DFT results

Ba4Zr3PbO12 (Im-3m, No. 229); r2SCAN+rVV10 (remark: doubtful); hole mass (harmonic mean over directions): 1.267 m_e
Cs2Na2HfTe4 (C222, No. 21); r2SCAN+D3(BJ); hole mass (harmonic mean over directions): 0.913 m_e
In5AlAs3P3 (P3m1, No. 156); r2SCAN meta-GGA; hole mass (harmonic mean over directions): 0.135 m_e
Na2Mg2PAs (P4mm, No. 99); r2SCAN meta-GGA; hole mass (harmonic mean over directions): 0.418 m_e
RbNaZn2P2 (P-3m1, No. 164); TASK; hole mass (harmonic mean over directions): 0.263 m_e
In2ZrBr6 (P-3m1, No. 164); vdW-DF3-opt2; hole mass (harmonic mean over directions): 0.845 m_e; elastic constant C11: 32.80 GPa; elastic constant C12: 11.62 GPa; elastic constant C13: 3.64 GPa; elastic constant C33: 23.72 GPa
SrSe3 (P-421m, No. 113); GLLB-SC; hole mass (harmonic mean over directions): 1.289 m_e
Y2Se2Te (Immm, No. 71); DFT (PBEsol); hole mass (harmonic mean over directions): 0.297 m_e; shear modulus (Hill average): 22.54 GPa; Young's modulus (Hill average): 57.15 GPa; Poisson's ratio (Hill average): 0.268; longitudinal speed of sound in a polycrystal: 3.775 km/s
Ca4PAsBr2 (P2/m, No. 10); r2SCAN meta-GGA; hole mass (harmonic mean over directions): 0.729 m_e
chalcopyrite CdSiSb2; TASK; hole mass (harmonic mean over directions): 0.126 m_e
In2Ga2AlN5 (R3m, No. 160); DFT-LDA; hole mass (harmonic mean over directions): 0.319 m_e
Ba2TiMnO6 (Fm-3m); r2SCAN meta-GGA (remark: not the ground state; doubtful); hole mass (harmonic mean over directions): 1.167 m_e
Ti2Si3C5 (I-4m2, No. 119); DFT-LDA (remark: doubtful: the gap is so narrow that the bands may be inverted); hole mass (harmonic mean over directions): 0.682 m_e
Sn4S2TeSe (Pm, No. 6); DFT-LDA; hole mass (harmonic mean over directions): 0.195 m_e; shear modulus (Hill average): 22.75 GPa; Young's modulus (Hill average): 56.58 GPa; highest zone-centre vibration of the computed cell: 249.8 cm⁻¹; Poisson's ratio (Hill average): 0.244
Al3NPAs (Imm2, No. 44); r2SCAN-L (remark: doubtful); hole mass (harmonic mean over directions): 0.383 m_e
K4InI5 (I4/m); DFT (PBEsol); hole mass (harmonic mean over directions): 0.663 m_e; shear modulus (Hill average): 6.05 GPa; Young's modulus (Hill average): 15.76 GPa; elastic constant C11: 28.25 GPa; elastic constant C12: 7.72 GPa; elastic constant C13: 3.67 GPa
Na2TiSe3 (Imm2); optB88-vdW (remark: doubtful); hole mass (harmonic mean over directions): 1.060 m_e
Cs2SnCl5Br (I4mm); DFT-LDA (remark: doubtful); hole mass (harmonic mean over directions): 1.396 m_e
MgNb2O6 (C2/m, No. 12); r2SCAN+D3(BJ); hole mass (harmonic mean over directions): 2.386 m_e
ZnSiN2 (R-3m, No. 166), +1.6% [0001] uniaxial strain; mBJ; hole mass (harmonic mean over directions): 0.741 m_e
Cu2ZnSiSe2Te2 (C2, No. 5); r2SCAN+rVV10; hole mass (harmonic mean over directions): 0.267 m_e
In2ZnHfN4 (Pm, No. 6); DFT-LDA; hole mass (harmonic mean over directions): 0.380 m_e
MgAgGaSe3 (Cm, No. 8); r2SCAN meta-GGA; hole mass (harmonic mean over directions): 0.860 m_e
TaNbBi2O10 (Amm2, No. 38); N12 (remark: doubtful); hole mass (harmonic mean over directions): 4.947 m_e